Computed values

r²SCAN+rVV10 run on pristine Ru(0001) slab, band of the torsion of CH3 bonded to three Ru (one mode per cell) at the reacting site after the step OMe* → O* + CH3* (earlier: OMe is adsorbed alone), supercell cross-section 1.0 nm² (remark: not checked against measurements; the product may have lower forms) finished: infrared band strength per cell for out-of-plane polarisation = 0.0 km/mol
r²SCAN+rVV10 run on a-SiO2 surface at a coverage of 4.1 OH/nm², band of the O-H stretch of hydrogen-bonded OH bonded to Si (the 2nd highest in wavenumber of 3 such; one mode per cell) at the reacting site after the step O-H* + SiMe3(OEt) → O-SiMe2(OEt)* + CH4, supercell cross-section 1.5 nm² (remark: not checked against measurements; one small patch, and a learned potential made the glass; the product may have lower forms) finished: infrared band strength per cell for out-of-plane polarisation = 0.5 km/mol
DFT-PBEsol run on dimerized Si(100) slab (2×1 reconstruction, one terminal H per dimer atom), band of the umbrella of CH3 bonded to O (2 modes per cell) at the reacting site after the step Si-H* + SiPh(OMe)3 → Si-SiPh(OMe)2* + MeOH, supercell cross-section 1.2 nm² (remark: not checked against measurements; the product may have lower forms; rough, from few k-points) finished: in-plane IR intensity per cell (x + y) = 43 km/mol
rev-vdW-DF2 run on β-phase Si3N4 (0001) surface with areal densities of 6.0 NH2/nm² and 6.0 NH/nm², band of the rock of CH3 bonded to N (mixed with the rock of CH3 bonded to C; the higher in wavenumber of 2 such; 2 modes per cell) at the reacting site before the step N-Hf(NH2)(NEtMe)2* + NH3 → N-Hf(NH2)2(NEtMe)* + HNEtMe (earlier: Hf(NEtMe)4 binds at N-H and loses NEtMe as HNEtMe, then NH3 replaces the grafted group's NEtMe with NH2, releasing HNEtMe), supercell cross-section 1.5 nm² (remark: not checked against measurements) finished: infrared band strength per cell for out-of-plane polarisation = 12 km/mol
rev-vdW-DF2 run on AlN(10-10), with one NH2 on each top Al and one H on each top N, band of the antisymmetric Al-N stretch of N bonded to three Al and Hf (3 modes per cell) at the reacting site after the step N-H* + N-Hf(NH2)3* → (N)2Hf(NH2)2* + NH3 (earlier: HfCl4 binds at N-H and loses Cl as HCl, then NH3 replaces the grafted group's Cl with NH2, releasing HCl (three times)), 0.9 nm² cell (remark: not checked against measurements; the product may have lower forms) finished: infrared band strength per cell for out-of-plane polarisation = 120 km/mol
r²SCAN+rVV10 run on pristine Mo(110) slab, band of the bend of CH bonded to two C and Mo (mixed with the in-plane vibration of H bonded to three Mo; the 2nd highest in wavenumber of 3 such; one mode per cell) at the reacting site after the step C5H5* → C5H4* + H* (earlier: Cp is adsorbed alone), supercell cross-section 1.1 nm² (remark: not checked against measurements; the product may have lower forms) finished: infrared band strength per cell for out-of-plane polarisation = 0.0 km/mol
rev-vdW-DF2 run on bare Cu(111), band of the C-O stretch of CO bonded to Mo (the lower in wavenumber of 2 such; 4 modes per cell) at the reacting site after the step Mo(CO)6 → Mo(CO)5* + CO*, 0.9 nm² cell (remark: not checked against measurements; the product may have lower forms) finished: infrared band strength per cell for out-of-plane polarisation = 14 km/mol
DFT-PBEsol run on hydroxylated α-Al2O3(0001) with a bridging OH density of 15.3 nm⁻², band of the Mo-Cl stretch of Cl bonded to Mo (3 modes per cell) at the reacting site after the step O-H* + MoCl5 → O-MoCl4* + HCl, supercell cross-section 1.4 nm² (remark: not checked against measurements; the product may have lower forms; less sure, as it couples to atoms that were held) finished: infrared band strength per cell for out-of-plane polarisation = 16 km/mol
DFT-PBEsol run on pristine Ir(111) slab, band of the Si-H stretch of SiH bonded to three Ir (one mode per cell) at the reacting site after the step SiH3* → SiH2* + H* (earlier: SiH4 dissociates at its bond to H), supercell cross-section 1.0 nm² (remark: not checked against measurements; one H had left the Si atom beforehand, which the equation doesn't show; the product may have lower forms) finished: infrared band strength per cell for out-of-plane polarisation = 22 km/mol
rev-vdW-DF2 run on a-InGaZnO4 surface at a coverage of 6.9 OH/nm², band of the twist of SiH2 bonded to two O (mixed with the torsion of OH bonded to Si; one mode per cell) at the reacting site after the step O-SiH2(NEt2)* + H2O → O-SiH2(OH)* + HNEt2 (earlier: SiH2(NEt2)2 binds at O-H and loses NEt2 as HNEt2), supercell cross-section 1.2 nm² (remark: not checked against measurements; one small patch, and a learned potential made the glass; the product may have lower forms) finished: infrared band strength per cell for out-of-plane polarisation = 4.1 km/mol
DFT-PBEsol run on TiN(111) terminated by a full monolayer of NH on the next-layer N sites, band of the bend of NH bonded to three Ti (9 modes per cell) at the reacting site after the step N-H* + MoO2Cl2 → N-MoO2Cl* + HCl, supercell cross-section 0.9 nm² (remark: not checked against measurements; an idealized termination; the product may have lower forms) finished: infrared band strength per cell for out-of-plane polarisation = 8.9 km/mol
DFT-PBEsol run on OH-terminated wurtzite ZnO(0001) (5.6 bridging OH nm⁻²), band of the Zn-O stretch of OH bonded to Mo and Zn (one mode per cell) at the reacting site after the step O-H* + MoO2Cl2 → O-MoO2Cl* + HCl, supercell cross-section 1.1 nm² (remark: not checked against measurements; the slab has an unscreened polarization field; the product may have lower forms; rough, from few k-points) finished: in-plane IR intensity per cell (x + y) = 3.5 km/mol
r²SCAN+rVV10 run on clean GaAs(110) slab, band of the antisymmetric C-H stretch of CH3 bonded to N (the higher in wavenumber of 2 such; 2 modes per cell) at the reacting site after the step SiMe3(NMe2) → SiMe3* + NMe2*, supercell cross-section 1.4 nm² (remark: not checked against measurements; the product may have lower forms) finished: infrared band strength per cell for out-of-plane polarisation = 6.6 km/mol
rev-vdW-DF2 run on a-HfO2 surface at a coverage of 6.7 OH/nm², band of the bend of OH bonded to two Hf (mixed with the symmetric Hf-O stretch of OH bonded to two Hf; the 7th highest in wavenumber of 7 such; one mode per cell) at the reacting site after the step O-HfCl3* + H2O → O-HfCl2(OH)* + HCl (earlier: HfCl4 binds at O-H and loses Cl as HCl), supercell cross-section 1.2 nm² (remark: not checked against measurements; one small patch, and a learned potential made the glass; the product may have lower forms) finished: infrared band strength per cell for out-of-plane polarisation = 0.6 km/mol
r²SCAN+rVV10 run on pristine W(110) slab, band of the C-C stretch of CH3 bonded to C (mixed with the wag of CH2 bonded to C and Ru; rock of CH2 bonded to C and Ru; the higher in wavenumber of 2 such; one mode per cell) at the reacting site after the step Ru(dmbd)(CO)3 → Ru(dmbd)(CO)2* + CO* (dmbd = 2,3-dimethylbutadiene), supercell cross-section 1.1 nm² (remark: not checked against measurements; the product may have lower forms) finished: infrared band strength per cell for out-of-plane polarisation = 0.0 km/mol
DFT-PBEsol run on clean Si0.25Ge0.75(001)-2×1, band of the Si-H stretch of SiH bonded to two Ge and Si (one mode per cell) at the reacting site after the step PH3(g) → PH2* + H* (at the two atoms of one dimer (bare Si and bare Si)), 2.5 nm² cell (remark: not checked against measurements; the product may have lower forms; rough, from few k-points) finished: in-plane IR intensity per cell (x + y) = 14 km/mol